Calculated properties

| Compound | System | Method | Remark | Minimum removal energy over the sites sampled, any ligands coming from the surface [eV] |
|---|---|---|---|---|
| H-passivated 4H-SiC(000-1), one H on each outermost C, after 2.0 O per nm² have been taken up | removal of one surface atom as SiO(g), simulation cell with a 0.98 nm² cross-section parallel to the surface | RPBE//r²SCAN+rVV10 | not checked against measurements; a rebuilt layer, which a real surface needn't reach; an upper bound; on the hexagonally stacked one of this polytype's two terraces | 3.44 |
| initially clean ZrN(100) with 1.2 nm⁻² N exchanged for O | removal of one surface atom as Zr(g), simulation cell with a 0.84 nm² cross-section parallel to the surface | RPBE//r²SCAN+rVV10 | not checked against measurements; an upper bound | 7.35 |